Computed values

We ran r2SCAN on the 119Sn Mössbauer spectrum of Bi1 Sn1 Ti1 [Fddd, no. 70] and found that its isomer shift at Sn nuclei (CaSnO3 or SnO2 standard) is 2.27 mm/s, its quadrupole splitting ΔEQ of Sn is 2.22 mm/s, its zz component of the Sn electric-field-gradient tensor in its principal axis system is -25.8 ×10²¹ V/m² and its ηQ(Sn) is 0.49.
When the 119Sn Mössbauer spectrum of Ga1 O2 Sn1 [R-3m, no. 166] is calculated with r2SCAN, the isomer shift at Sn nuclei (CaSnO3 or SnO2 standard) is 2.70 mm/s, the quadrupole splitting ΔEQ of Sn is -1.57 mm/s, the zz component of the Sn electric-field-gradient tensor in its principal axis system is 18.9 ×10²¹ V/m² and the ηQ(Sn) is 0.00.
We ran r2SCAN on the 119Sn Mössbauer spectrum of In1 Rh4 Sn1 Zn2 [P4/mmm, no. 123] and found that its isomer shift at Sn nuclei (CaSnO3 or SnO2 standard) is 1.25 mm/s, its quadrupole splitting ΔEQ of Sn is -0.04 mm/s, its zz component of the Sn electric-field-gradient tensor in its principal axis system is 0.42 ×10²¹ V/m² and its ηQ(Sn) is 0.00.
When the 119Sn Mössbauer spectrum of Zr3SnS [Pnma] is calculated with r2SCAN, the isomer shift at Sn nuclei (CaSnO3 or SnO2 standard) is 1.66 mm/s, the quadrupole splitting ΔEQ of Sn is 0.43 mm/s, the zz component of the Sn electric-field-gradient tensor in its principal axis system is -5.16 ×10²¹ V/m² and the ηQ(Sn) is 0.01.
When the 119Sn Mössbauer spectrum of Sn1 Te1 [R3m, no. 160] is calculated with r2SCAN+rVV10, the isomer shift at Sn nuclei (CaSnO3 or SnO2 standard) is 3.47 mm/s, the quadrupole splitting ΔEQ of Sn is 0.07 mm/s, the zz component of the Sn electric-field-gradient tensor in its principal axis system is -0.79 ×10²¹ V/m² and the ηQ(Sn) is 0.00.
We ran r2SCAN on the 119Sn Mössbauer spectrum of In5 Sn1 Sr2 [I4mm, no. 107] and found that its isomer shift at Sn nuclei (CaSnO3 or SnO2 standard) is 2.23 mm/s, its quadrupole splitting ΔEQ of Sn is -0.97 mm/s, its zz component of the Sn electric-field-gradient tensor in its principal axis system is 11.7 ×10²¹ V/m² and its ηQ(Sn) is 0.00.
When the 119Sn Mössbauer spectrum of Ca1 Sn2 Zn2 [C2/m, no. 12] is calculated with r2SCAN, the isomer shift at Sn nuclei (CaSnO3 or SnO2 standard) is 1.90 mm/s, the quadrupole splitting ΔEQ of Sn is -0.96 mm/s, the zz component of the Sn electric-field-gradient tensor in its principal axis system is 10.8 ×10²¹ V/m² and the ηQ(Sn) is 0.68.
When the 119Sn Mössbauer spectrum of Al1 Pd5 Sn1 [P4/mmm, no. 123] is calculated with r2SCAN, the isomer shift at Sn nuclei (CaSnO3 or SnO2 standard) is 1.59 mm/s, the quadrupole splitting ΔEQ of Sn is 0.25 mm/s, the zz component of the Sn electric-field-gradient tensor in its principal axis system is -3.07 ×10²¹ V/m² and the ηQ(Sn) is 0.00.
When the 119Sn Mössbauer spectrum of Ni1 O8 S2 Sn1 [C2/m, no. 12] is calculated with r2SCAN, the isomer shift at Sn nuclei (CaSnO3 or SnO2 standard) is 4.67 mm/s, the quadrupole splitting ΔEQ of Sn is 0.64 mm/s, the zz component of the Sn electric-field-gradient tensor in its principal axis system is -7.68 ×10²¹ V/m² and the ηQ(Sn) is 0.06.
We ran r2SCAN on the 119Sn Mössbauer spectrum of B3 Fe8 Sn2 [Pmmn, no. 59] and found that its isomer shift at Sn nuclei (CaSnO3 or SnO2 standard) is 1.62 mm/s, its quadrupole splitting ΔEQ of Sn is -1.10 mm/s, its zz component of the Sn electric-field-gradient tensor in its principal axis system is 11.9 ×10²¹ V/m² and its ηQ(Sn) is 0.85.
When the 119Sn Mössbauer spectrum of Ca1 N1 Sn1 Sr1 [Cmcm, no. 63] is calculated with r2SCAN, the isomer shift at Sn nuclei (CaSnO3 or SnO2 standard) is 2.27 mm/s, the quadrupole splitting ΔEQ of Sn is 0.73 mm/s, the zz component of the Sn electric-field-gradient tensor in its principal axis system is -8.03 ×10²¹ V/m² and the ηQ(Sn) is 0.79.
We ran r2SCAN on the 119Sn Mössbauer spectrum of Pd5 Sc1 Sn1 [P4/mmm, no. 123] and found that its isomer shift at Sn nuclei (CaSnO3 or SnO2 standard) is 1.66 mm/s, its quadrupole splitting ΔEQ of Sn is 0.43 mm/s, its zz component of the Sn electric-field-gradient tensor in its principal axis system is -5.25 ×10²¹ V/m² and its ηQ(Sn) is 0.00.
We ran r2SCAN on the 119Sn Mössbauer spectrum of Ba5 Ga5 Sn1 [P-6m2, no. 187] and found that its isomer shift at Sn nuclei (CaSnO3 or SnO2 standard) is 1.94 mm/s, its quadrupole splitting ΔEQ of Sn is -0.06 mm/s, its zz component of the Sn electric-field-gradient tensor in its principal axis system is 0.72 ×10²¹ V/m² and its ηQ(Sn) is 0.00.
When the 119Sn Mössbauer spectrum of Al2 Ba1 S6 Sn1 [C2/c, no. 15] is calculated with r2SCAN+rVV10, the isomer shift at Sn nuclei (CaSnO3 or SnO2 standard) is 1.25 mm/s, the quadrupole splitting ΔEQ of Sn is -0.40 mm/s, the zz component of the Sn electric-field-gradient tensor in its principal axis system is 4.46 ×10²¹ V/m² and the ηQ(Sn) is 0.73.
We ran r2SCAN+rVV10 on the 119Sn Mössbauer spectrum of CsTlSnBr6 [P312] and found that its isomer shift at Sn nuclei (CaSnO3 or SnO2 standard) is 1.03 mm/s, its quadrupole splitting ΔEQ of Sn is 0.00 mm/s, its zz component of the Sn electric-field-gradient tensor in its principal axis system is -0.043 ×10²¹ V/m² and its ηQ(Sn) is 0.00.
When the 119Sn Mössbauer spectrum of O6 Sn1 Te1 Zn1 [P-31c, no. 163] is calculated with r2SCAN, the isomer shift at Sn nuclei (CaSnO3 or SnO2 standard) is 0.15 mm/s, the quadrupole splitting ΔEQ of Sn is -0.65 mm/s, the zz component of the Sn electric-field-gradient tensor in its principal axis system is 7.83 ×10²¹ V/m² and the ηQ(Sn) is 0.00.